DFT results

1. PdInSn (112̄0) (space group P3m1), 3.4 Å thick film: DFT (PBE) work function 4.15 eV
2. ZrCl (space group R-3m), sheet, 2 layers: r2SCAN meta-GGA work function 3.78 eV
3. In₂TeSe, slab cut parallel to the (110) plane, t_film ≈ 9 Å, surface ∥ parent {100}_cubic: DFT (PBE) (remark: doubtful: the k-mesh, or the interpolation on it, may be too coarse) work function 4.33 eV
4. dibismuth tritelluride, Si on the Bi site in a sheet, 25% Si doping: DFT (PBE) work function 4.89 eV
5. NiZnSb (space group F-43m), (110) surface, 8.3 Å film: DFT (PBEsol) work function 4.65 eV
6. Ni₃Al₄ (001) (space group C2/m), 9.0 Å thick film: AM05 work function 4.20 eV
7. Sb₂Se₂Te, neutral Sb vacancy (next to 3 Se and 3 Te) in a sheet, +1.5% in-plane biaxial strain, 35-atom supercell: DFT (PBE) (remark: doubtful) work function 5.21 eV
8. W (space group Im-3m), (110) surface, 4.5 Å film: revPBE work function 4.26 eV [lab value: work function = 5.25 eV (bcc, single crystal, (110) face, field emission retarding potential)]
9. CdSbSe3, neutral Sb vacancy in a sheet, 30-atom cell: DFT (PBE) work function 5.76 eV
10. Si3H, neutral Si vacancy (site 2 of 3) in a sheet, 32-atom cell: DFT-LDA work function 4.82 eV
11. L11 NiCu (112̄0), 7.4 Å thick film: DFT-LDA work function 4.89 eV
12. LaPt₂GeSi (100) (space group P4/nmm), 8.7 Å thick film: DFT (PBEsol) work function 4.10 eV
13. C54 titanium disilicide (001), 8.5 Å thick film: DFT (PBE) work function 3.77 eV [lab value: TiSi2 (Fddd): work function = 4 eV (approximate mid-value of reported values)]
14. TaNbAsP (100) (space group Imm2), 6.7 Å thick film: DFT (PBE) work function 4.69 eV
15. ThCr2Si2-type BaRu₂As₂ (101), 11.9 Å thick film: DFT (PBEsol) work function 3.94 eV
16. L12 VIr₃ (111), 11.0 Å thick film: r2SCAN meta-GGA work function 5.36 eV
17. CsCl-type iron monoaluminide (110), 6.1 Å thick film: DFT (PBEsol) work function 4.61 eV
18. Au₂CuSn₃ (101̄0) (space group P3̄m1), 3.7 Å thick film: DFT (PBEsol) work function 4.44 eV
19. CsCl-type TiRu (110), 8.6 Å thick film: DFT (PBEsol) work function 4.66 eV
20. RhAuPb4 (space group I422), (100) surface, 14.2 Å film: DFT-LDA work function 3.87 eV
21. nickeline (NiAs) (space group P63/mmc), (11-20) surface, 7.3 Å film: DFT (PBE) work function 4.91 eV
22. HfTiGe₂ (010) (space group Amm2), 5.7 Å thick film: DFT-LDA work function 4.07 eV
23. Au₃CuSn₄ (100) (space group C2/m), 16.5 Å thick film: DFT (PBE) work function 4.51 eV
24. gallium(III) antimonide, slab cut parallel to the (100) plane, t ≈ 11 Å, outermost Sb atoms replaced with P: DFT-LDA work function 4.78 eV
25. molybdenum diphosphide (100) (space group C2/m), 11.1 Å thick film: DFT (PBEsol) work function 4.66 eV
26. FeCoB (space group Fmmm), (110) surface, 7.1 Å film: DFT (PBEsol) work function 4.56 eV
27. GaSBr, As on the S site in a sheet, 8.33% As doping: PBEsol+D3(BJ) (remark: doubtful) work function 5.97 eV
28. Ag₃CuSn₂ (010) (space group Immm), 8.4 Å thick film: DFT (PBEsol) work function 4.43 eV
29. Heusler MnRh₂Ge (110) (space group Fm3̄m), 4.3 Å thick film: PW91 work function 4.42 eV
30. FeSi-type ruthenium monosilicide (001), 9.5 Å thick film: r2SCAN meta-GGA work function 4.61 eV
31. Fe₂Ni (101̄1) (space group P3̄m1), 5.9 Å thick film: DFT (PBEsol) work function 4.99 eV
32. RuAl2 (space group I4/mmm), (100) surface, 6.2 Å film: DFT (PBE) work function 4.26 eV